Relaxed structures from a DFT study of the aqueous cleavage of the Y-O bond of Y(OH)F(H2O)-OY(OH)2(H2O) (a cluster model of Y2O3) by H2O2 (keeping its O-O bond); 3 further explicit waters

They can include metastable forms and fragments. Learned potentials proposed many of the starting structures.

An intermediate (1 F, 15 H, 11 O and 2 Y atoms, singlet), relaxed in B3LYP-D4 in a continuum of water:
29
pbc="F F F"
O -1.81 0.433 -1.293
Y -1.685 -0.697 0.843
O -1.975 1.642 1.277
O -2.272 -1.741 2.623
O 0.427 -0.159 1.509
Y 1.68 1.025 0.028
O -4.036 -0.902 0.222
O 1.267 -0.965 -1.323
F 2.995 2.26 1.182
O 0.142 2.061 -1.246
O 0.08 2.61 0.142
O -0.823 -2.264 -0.48
O 3.154 1.388 -1.895
O 3.467 -0.582 0.641
H -1.688 -0.16 -2.048
H -4.564 -1.645 0.554
H 0.459 -1.519 -1.033
H -3.033 -2.183 3.017
H -4.298 -0.785 -0.705
H 4.113 1.341 -1.749
H 3.01 2.207 -2.396
H -1.02 1.108 -1.33
H -1.927 1.889 2.213
H -0.58 -3.12 -0.1
H 1.184 -0.843 -2.28
H -1.148 2.088 0.818
H 0.902 -0.918 1.877
H 4.341 -0.245 0.893
H 3.637 -1.323 0.038

An intermediate (1 F, 15 H, 11 O and 2 Y atoms, singlet), relaxed in B3LYP-D4 in a continuum of water:
29
pbc="F F F"
O -1.365 -0.37 -1.805
Y -1.853 -0.337 0.605
O -2.114 1.798 -0.129
O -2.933 -0.435 2.467
O 0.131 0.381 1.511
Y 1.778 0.887 0.049
O 3.389 -0.268 1.489
O 1.482 -1.447 -0.455
F 2.812 2.563 0.852
O 0.614 1.356 -1.829
O 0.224 2.422 -0.883
O -0.799 -2.314 0.319
O -3.945 -1.129 -0.392
O 3.6 0.513 -1.537
H -1.015 -1.226 -2.094
H 3.648 0.159 2.321
H 1.607 -1.713 -1.378
H -3.834 -0.6 2.769
H 3.196 -1.191 1.717
H -4.777 -0.951 0.074
H -4.119 -0.923 -1.324
H -0.598 0.282 -1.896
H -0.758 2.184 -0.588
H 0.579 -1.849 -0.154
H -0.702 -2.888 1.092
H -2.389 2.442 0.538
H 0 1.08 2.169
H 4.507 0.475 -1.197
H 3.636 1.099 -2.31

An intermediate (1 F, 15 H, 11 O and 2 Y atoms, singlet), relaxed in B3LYP-D4 in a continuum of water:
29
pbc="F F F"
O -0.977 -0.952 -1.847
Y -1.846 -0.585 0.428
O -2.268 1.395 -0.606
O -3.148 -0.74 2.142
O -0.198 0.648 1.437
Y 1.586 1.194 0.174
O -3.697 -1.648 -0.762
O 1.781 -1.206 0.119
F 2.107 3.154 0.819
O 0.701 1.064 -1.899
O 0.014 2.218 -1.283
O -0.451 -2.345 0.663
O 3.696 0.995 -1.036
O 3.124 0.661 2.006
H -0.314 -0.193 -1.94
H -4.605 -1.553 -0.434
H 2.13 -1.597 -0.695
H -4.041 -1.068 2.307
H -3.755 -1.571 -1.727
H 3.743 1.412 -1.911
H 4.517 1.246 -0.584
H -0.455 -1.765 -1.922
H -0.958 1.874 -1.047
H 0.909 -1.714 0.337
H -0.408 -2.759 1.536
H -2.876 1.396 -1.358
H -0.547 1.404 1.932
H 3.155 1.264 2.766
H 3.081 -0.232 2.384

The products' complex (1 F, 15 H, 11 O and 2 Y atoms, singlet), relaxed in B3LYP-D4 in a continuum of water:
29
pbc="F F F"
O -2.149 -0.959 -0.964
Y -1.786 -1.344 1.347
O -2.757 0.824 1.285
O -3.255 -2.549 2.329
O -0.385 -0.424 2.794
Y 0.964 1.368 -0.799
O 1.269 1.032 1.512
O 3.423 1.074 -0.79
F 1.613 3.377 -1.064
O -1.151 1.303 -1.543
O -1.1 1.973 -0.212
O -0.133 -2.594 0.564
O 1.416 0.996 -3.166
O 1.258 -1.007 -0.886
H -1.761 -1.622 -1.555
H 2.158 0.773 1.797
H 3.785 0.262 -0.402
H -3.302 -3.499 2.495
H 0.802 1.406 -3.796
H 2.305 1.209 -3.493
H 0.604 0.451 2.056
H -1.743 -0.042 -1.249
H -2.108 1.349 0.651
H 0.432 -3.064 1.194
H 3.976 1.794 -0.449
H -3.639 0.888 0.889
H -0.753 0.084 3.531
H 1.295 -1.395 -1.772
H 0.721 -1.666 -0.304

The reactants' complex (1 F, 15 H, 11 O and 2 Y atoms, singlet), relaxed in B3LYP-D4 in a continuum of water:
29
pbc="F F F"
O 0.201 -0.85 2.784
Y -0.669 -1.388 0.811
O 1.574 -1.007 0.02
O -2.502 -2.366 1.237
O -1.397 0.75 0.611
Y 0.072 2.43 0.295
O -1.055 2.844 -1.586
O 1.799 1.472 -0.712
F 0.18 4.415 1.015
O 0.976 0.971 -3.165
O -0.44 0.786 -2.932
O -0.945 -1.476 -1.592
O 0.323 -3.615 0.734
O 0.757 1.624 2.44
H -0.314 -0.978 3.593
H 1.843 -1.561 -0.727
H 2.698 1.826 -0.675
H -3.117 -3.1 1.332
H -0.967 3.675 -2.072
H -0.728 1.661 -2.443
H -0.113 -4.338 1.211
H 1.342 1.142 -2.237
H 1.733 -0.048 -0.273
H -0.747 -0.63 -2.088
H -1.806 -1.779 -1.919
H 1.273 -3.73 0.891
H -2.194 0.843 0.069
H 0.564 0.629 2.635
H 1.66 1.799 2.743

An intermediate (1 F, 15 H, 11 O and 2 Y atoms, singlet), relaxed in B3LYP-D4 in a continuum of water:
29
pbc="F F F"
O 0.66 -0.877 1.513
Y -1.07 -1.586 -0.08
O 0.658 -1.866 -1.461
O -2.677 -2.594 -1.014
O -1.237 0.474 -1.015
Y 0.186 2.1 -0.278
O 2.231 2.47 0.563
O -2.287 -0.46 1.688
F -0.772 3.984 -0.311
O 2.767 0.098 -0.123
O 1.808 0.349 -1.189
O -0.733 -3.548 1.293
O 0.608 2.697 -2.609
O -0.574 1.479 1.752
H 0.328 0.017 1.81
H 1.266 -2.614 -1.385
H -3.184 -0.186 1.446
H -3.374 -3.188 -1.306
H 2.335 2.756 1.481
H -1.746 0.394 1.808
H 1.376 2.309 -3.058
H 1.498 -0.676 1.04
H 1.365 -0.6 -1.324
H 0.073 -3.663 1.819
H -0.99 -4.436 0.997
H 0.564 3.619 -2.908
H -1.338 0.454 -1.978
H 2.739 1.036 0.304
H -0.478 2.054 2.524
